{"formula": "rhombohedral BaBiO3", "sg": "R-3, rhombohedral", "xc": "HSE06 + spin-orbit coupling", "intrinsic Seebeck coefficient along the a axis at 600 K [μV/K]": -215, "intrinsic Seebeck coefficient along the a axis at 900 K [μV/K]": -145, "undoped thermopower at 600 K with ∇T along c [μV/K]": -143, "undoped thermopower at 900 K with ∇T along c [μV/K]": -96}
{"formula": "Ba4YCuW2O12", "sg": "P4/mmm", "xc": "HSE06 + spin-orbit coupling", "thermoelectric power of the undoped crystal at 900 K with density-of-states scattering [μV/K]": -758}
{"formula": "tetragonal Ti2FePdSb2", "sg": "I-42d, tetragonal", "xc": "DFT-r2SCAN", "Ti root mean square displacement (1D RMSD) at 0 K [Å]": 0.042, "Fe root mean square displacement (1D RMSD) at 0 K [Å]": 0.039, "Pd root mean square displacement (1D RMSD) at 0 K [Å]": 0.034, "Sb root mean square displacement (1D RMSD) at 0 K [Å]": 0.033}
{"formula": "SnB4O7", "sg": "Pmn21", "xc": "DFT-r2SCAN", "remark": "without LO-TO splitting", "ω_max(Γ) [1/cm]": 1335}
{"formula": "La3RuI3", "sg": "P21/m", "case": "electrons", "xc": "r2SCAN + spin-orbit coupling", "remark": "The undoped crystal's own electrons and holes change the coefficient by 10 μV/K or more up to 10²⁰ per cm³ at 300 K, up to 10²¹ at 600 K and up to 10²¹ at 900 K, and the second set's often at heavier doping and lower temperature too. Those values, of which some even have their sign reversed, hang on the overlap, and on giving electrons and holes the same relaxation time. r2SCAN can close a real gap. HSE06 gives these bands a gap of 0.14 eV", "absolute Seebeck coefficient S(T = 600 K) at doping level N = 1e+18 cm⁻³ [μV/K]": 19, "absolute Seebeck coefficient S(T = 600 K) at doping level N = 1e+19 cm⁻³ [μV/K]": 17, "absolute Seebeck coefficient S(T = 600 K) at doping level N = 1e+20 cm⁻³ [μV/K]": -4, "absolute Seebeck coefficient S(T = 600 K) at doping level N = 1e+21 cm⁻³ [μV/K]": -44}
{"formula": "monoclinic BaGe(AsO4)2", "sg": "C2/m, monoclinic", "xc": "DFT-r2SCAN", "static relative permittivity": 10.0}
{"formula": "monoclinic BiWSbO6", "sg": "C2, monoclinic", "case": "hole-type charge carriers", "xc": "r2SCAN + spin-orbit coupling", "absolute Seebeck coefficient S(T = 300 K) at doping level N = 1e+18 cm⁻³ [μV/K]": 658, "absolute Seebeck coefficient S(T = 300 K) at doping level N = 1e+19 cm⁻³ [μV/K]": 460, "absolute Seebeck coefficient S(T = 300 K) at doping level N = 1e+20 cm⁻³ [μV/K]": 265, "absolute Seebeck coefficient S(T = 300 K) at doping level N = 1e+21 cm⁻³ [μV/K]": 86}
{"formula": "tetragonal Er2MgGe2", "sg": "P4/mbm, tetragonal", "case": "hole-type charge carriers", "xc": "DFT-HSE06", "absolute Seebeck coefficient S(T = 600 K) at doping level N = 1e+18 cm⁻³ [μV/K]": 2, "absolute Seebeck coefficient S(T = 600 K) at doping level N = 1e+19 cm⁻³ [μV/K]": 2, "absolute Seebeck coefficient S(T = 600 K) at doping level N = 1e+20 cm⁻³ [μV/K]": 2, "absolute Seebeck coefficient S(T = 600 K) at doping level N = 1e+21 cm⁻³ [μV/K]": 0}
{"formula": "orthorhombic CoPd", "sg": "Cmcm, orthorhombic", "xc": "DFT-PBEsol", "spin-resolved plasma frequency (majority channel) [eV]": 4.9, "majority-spin density of states at the Fermi level [per eV per atom]": 0.13, "EPC constant λ (majority spin)": 0.084, "transport EPC parameter in the majority spin channel": 0.082, "plasma frequency of the minority-spin carriers [eV]": 2.8, "minority-spin density of states at the Fermi level [per eV per atom]": 1.10}
{"formula": "orthorhombic Al2GeO5", "sg": "Cmcm, orthorhombic", "xc": "DFT-r2SCAN", "Al root mean square displacement (1D RMSD) at 0 K [Å]": 0.043, "Ge root mean square displacement (1D RMSD) at 0 K [Å]": 0.033, "O root mean square displacement (1D RMSD) at 0 K [Å]": 0.052}
{"formula": "tetragonal Ba2CaCu2ZnO6", "sg": "P4/mmm, tetragonal", "case": "for T = 300 K", "xc": "DFT-r2SCAN", "median group velocity of heat-carrying phonons along the direction of highest thermal conductivity [km/s]": 2.1, "median relaxation time τ of the heat carriers in the direction of maximum thermal conductivity [ps]": 3.2}
{"formula": "orthorhombic BaLaON", "sg": "Pca21, orthorhombic", "xc": "DFT-r2SCAN", "most intense Raman peak [1/cm]": 292, "percent area of the most intense Raman band": 20, "scattering efficiency of the most intense Raman band [×10⁻⁹ per cm per sr]": 580, "Raman efficiency (total) [×10⁻⁹ per cm per sr]": 3000, "average electronic dielectric constant": 4.94}
{"formula": "AgBi2S3Cl", "sg": "P21/m", "case": "electrons", "xc": "HSE06 + spin-orbit coupling", "absolute Seebeck coefficient S(T = 300 K) at doping level N = 1e+18 cm⁻³ [μV/K]": -402, "absolute Seebeck coefficient S(T = 300 K) at doping level N = 1e+19 cm⁻³ [μV/K]": -214, "absolute Seebeck coefficient S(T = 300 K) at doping level N = 1e+20 cm⁻³ [μV/K]": -93, "absolute Seebeck coefficient S(T = 300 K) at doping level N = 1e+21 cm⁻³ [μV/K]": -24}
{"formula": "tetragonal Cu7Ag", "sg": "P4/mmm, tetragonal", "xc": "DFT-r2SCAN", "electron–phonon coupling constant λ": 0.14, "relative contribution of the three lowest phonon branches to λ [%]": 19, "Tc [K]": 0.00, "Tc^aniso [K]": 0.00, "electronic heat capacity coefficient renormalised by electron-phonon coupling [mJ/(K² mol of formula units)]": 6.1, "N_↑(EF) + N_↓(EF) [per eV per atom]": 0.28}
{"formula": "monoclinic La4PdO7", "sg": "C2/m, monoclinic", "case": "n-type carriers", "xc": "r2SCAN + spin-orbit coupling", "remark": "The undoped crystal's own electrons and holes change the coefficient by 10 μV/K or more up to 10¹⁸ per cm³ at 600 K and up to 10¹⁹ at 900 K, and the second set's often at heavier doping and lower temperature too. Those values hang on the gap, and on giving electrons and holes the same relaxation time. r2SCAN usually makes a gap too narrow. HSE06 gives these bands a gap of 2.17 eV", "absolute Seebeck coefficient S(T = 900 K) at doping level N = 1e+18 cm⁻³ [μV/K]": -348, "absolute Seebeck coefficient S(T = 900 K) at doping level N = 1e+19 cm⁻³ [μV/K]": -401, "absolute Seebeck coefficient S(T = 900 K) at doping level N = 1e+20 cm⁻³ [μV/K]": -266, "absolute Seebeck coefficient S(T = 900 K) at doping level N = 1e+21 cm⁻³ [μV/K]": -80}
{"formula": "orthorhombic LiP5", "sg": "Pna21, orthorhombic", "case": "n-type carriers", "xc": "r2SCAN + spin-orbit coupling", "peak thermoelectric power factor per relaxation time at 300 K for a thermopower magnitude of 100 μV/K or more [×10¹⁰ W/(m K² s)]": 9.7}